Computed values

We ran r2SCAN ΔSCF on r2SCAN+rVV10 geometries on an Al atom (bonded to 3 F, and to O of the surface) of intact adsorbed AlF3 on hydroxylated (0001) surface of α-Al₂O₃ with a bridging OH density of 15.3 nm⁻² (coverage 0.73 per nm²) (remark: not checked against measurements) and found that its shift in Al 2p3/2 core ionisation energy relative to aluminum attached to 3 F in AlF₃ gas is -4.05 eV, its initial-state contribution to the Al 2p3/2 core-level shift relative to Al bonded to 3 F in gas-phase AlF₃ is -2.45 eV and its electronic relaxation part of the aluminum 2p3/2 XPS shift, referenced to Al attached to 3 F in AlF₃ vapour is -1.60 eV. We ran HSE on rhenium on the boron site in freestanding monolayer h-BN (remark: the spin is unsure; such sites, shapes and spins missed their lab check) and found that its net spin magnetic moment (q = -1) is 1 Bohr magnetons. When the reaction AlH2(hfac)* → AlH2* + hfac* on Al-terminated θ-CuAl2(001) (hfac: hexafluoroacetylacetonate) is calculated with RPBE//rev-vdW-DF2 (remark: this method puts whole depositions too far uphill; the surface itself rearranges), the surface reaction energy ΔE, each adsorbate in its own cell is -0.13 eV. We ran rev-vdW-DF2 on Ta(CH₃)(NH₃)Cl₂* → Ta(NH₃)Cl₂* + CH₃* on TaN(10-11) (ε phase, N-term.) (remark: this method puts whole depositions too far uphill) and found that its surface reaction energy ΔE, each adsorbate in its own cell is -0.44 eV. We ran LAK on r2SCAN geometries on an O atom (bonded to 4 In; to 3 In without the defect; 3.73 Å from the defect) at an O vacancy (charge 0; the missing O was bonded to 3 In; nearest metals In at 1.8 Å, In at 1.8 Å, In at 3.0 Å, In at 3.2 Å and In at 3.5 Å) in a-In–Ga–Zn–O with cation ratio In:Ga:Zn = 10:1:1 (remark: such values missed their lab check; a learned potential made the glass) and found that its ¹⁷O quadrupole coupling constant (C_Q) is -2.18 MHz. We ran ωB97X-D3(BJ) on gaseous MoO(SiH3)F3 and found that its electric dipole magnitude is 1.50 D. When a (110) slab of niobium metal (Im-3m, No. 229) (unreconstructed) is calculated with LDA on rescaled PBEsol geometries (remark: not checked against measurements), the specific surface energy is 2.4 J/m². When Nb (Im-3m) is measured, the mean surface energy is 2.1 J/m² (high temperature, near melting point). When the elementary step CH₃CHO* → CH₃CO* + H* at the Al/Rh-terminated (110) surface of RhAl is calculated with harmonic transition-state theory on RPBE//rev-vdW-DF2, the log10 of the forward rate constant in s⁻¹ at 200 °C is 10.7, the log10 of the forward rate constant in s⁻¹ at 300 °C is 11.2, the log10 of the forward rate constant in s⁻¹ at 400 °C is 11.6, the log10 of the backward rate constant in site⁻¹ s⁻¹ at 300 °C and unit coverages is 4.0 and the log10 of the fraction of gas-phase collisions with the surface that lead to reaction at 300 °C is -6.5.